* La2ScZn [P4mm], (110) surface, 7.5 Å film: HSE06 work function 2.98 eV
* C15 TiCo<sub>2</sub> [#227]: SCAN+rVV10 density of states within about 0.4 eV of the Fermi level 1.283 states/eV per atom
* orthorhombic PdZn<sub>5</sub> [#38], (110) face, film thickness 4.6 Å: r2SCAN (remark: doubtful) density of states within about 0.2 eV of the Fermi level 0.329 states/eV per atom
* monoclinic PbMn<sub>2</sub>I<sub>6</sub> [#12], neutral V<sub>I</sub> (next to 1 Mn and 2 Pb), periodic cell with 36 atoms: PBEsol+DMFT largest lasting moment of a d shell in the paramagnet 4.883 μB, largest instantaneous moment of a d shell 4.894 μB
* Ga7Al3 [C2/m], (110) surface, 7.7 Å film: r²SCAN+D4 work function 4.48 eV
* hexagonal Ba<sub>3</sub>LaRu<sub>2</sub>O<sub>9</sub> [#194], Rh<sub>Ru</sub>, 1 in every 4 substituted: HLE16 (remark: doubtful: the moment doesn't fit the electron count, so bands are partly filled on this k-mesh) net spin moment of the cell 7.576 μB, largest spin moment on one atom 1.939 μB
* orthorhombic Mg<sub>3</sub>MnO<sub>4</sub> [#47], N<sub>O</sub> (site 1 of 3), 1 in every 16 substituted: B3LYP (remark: doubtful) net spin moment of the cell 0.000 μB, largest spin moment on one atom 4.479 μB
* orthorhombic Sr<sub>2</sub>HgAsSb [#36], (110) face, film thickness 8.8 Å: BEEF-vdW electron affinity 2.69 eV